Relaxed structures from a DFT study of the aqueous cleavage of the Si-Si bond of SiH2(OH)-SiH3 (a cluster model of silicon) by NH2O⁻; 3 further explicit waters

They can include metastable forms and fragments. Learned potentials proposed many of the starting structures.

The reactants' complex (14 H, 1 N, 5 O and 2 Si atoms, charge -1, singlet), relaxed in B3LYP-D4 in a continuum of water:
22
pbc="F F F"
O -0.304 -0.765 0.513
Si 0.894 -1.819 0.763
Si 2.556 -1.626 -0.903
O 0.333 1.748 0.176
N 0.198 2.048 -1.216
O -2.447 -0.374 1.959
O -1.109 -0.325 -2.041
O -1.999 2.384 1.647
H -0.355 2.909 -1.258
H 1.577 -1.63 2.085
H 0.425 -3.243 0.768
H 3.035 -0.219 -1.023
H 3.749 -2.474 -0.612
H 2.05 -2.028 -2.246
H 0.106 0.764 0.275
H 1.136 2.302 -1.543
H -1.628 -0.586 1.406
H -3.194 -0.711 1.443
H -0.907 -0.664 -1.133
H -0.681 0.565 -1.986
H -2.264 1.448 1.799
H -1.17 2.293 1.128

The products' complex (14 H, 1 N, 5 O and 2 Si atoms, charge -1, singlet), relaxed in B3LYP-D4 in a continuum of water:
22
pbc="F F F"
O 0.142 -1.313 -0.62
Si 1.411 -0.364 -0.752
Si 0.286 0.695 2.989
O 1.242 1.163 -0.033
N 0.203 1.979 -0.6
O -0.488 -2.821 1.437
O -1.217 1.31 -3
O -1.625 -1.432 -2.53
H -0.504 2.067 0.138
H 2.616 -0.838 -0.015
H 1.769 -0.104 -2.177
H -0.239 0.484 4.364
H 1.21 -0.416 2.662
H 1.007 1.99 2.954
H -0.695 1.527 -2.188
H 0.625 2.909 -0.688
H -0.215 -2.225 0.672
H 0.19 -2.679 2.113
H -0.951 -1.412 -1.773
H -1.428 0.355 -2.897
H -0.857 0.723 2.048
H -2.479 -1.597 -2.105

An intermediate (14 H, 1 N, 5 O and 2 Si atoms, charge -1, singlet), relaxed in B3LYP-D4 in a continuum of water:
22
pbc="F F F"
O -2.978 -1.028 -1.592
Si -1.451 -0.423 -0.904
Si -2.471 0.599 0.97
O 0.301 -0.002 -0.246
N 0.725 1.352 -0.314
O 0.941 -0.89 2.229
O 3.433 0.916 0.136
O 2.372 -1.521 -1.07
H -3.577 -0.33 -1.897
H -0.96 -1.825 -0.76
H -1.128 0.473 -2.065
H -1.613 1.551 1.738
H -2.901 -0.446 1.948
H -3.712 1.351 0.612
H 0.476 1.696 -1.251
H 0.147 1.891 0.342
H 0.707 -0.569 1.318
H 1.883 -0.687 2.319
H 2.488 1.213 0.012
H 3.398 0.006 -0.215
H 2.351 -2.322 -0.525
H 1.569 -1.004 -0.788

An intermediate (14 H, 1 N, 5 O and 2 Si atoms, charge -1, singlet), relaxed in B3LYP-D4 in a continuum of water:
22
pbc="F F F"
O 0.117 1.137 1.23
Si -0.39 0.117 2.408
Si -1.904 2.035 -1.176
O 0.511 -1.293 2.434
N 0.396 -2.107 1.251
O 2.631 0.585 0.002
O -0.656 -1.206 -1.225
O 1.854 -0.894 -2.267
H -0.502 1.313 0.433
H -0.1 0.679 3.741
H -1.818 -0.208 2.201
H -1.536 3.492 -1.417
H -3.342 2.248 -0.722
H -2.196 1.652 -2.621
H 0.013 -2.999 1.583
H 1.365 -2.302 0.98
H 1.774 0.79 0.427
H 2.39 0.083 -0.808
H -0.954 -0.275 -1.102
H -0.367 -1.494 -0.32
H 1.801 -0.338 -3.059
H 0.913 -1.015 -1.974
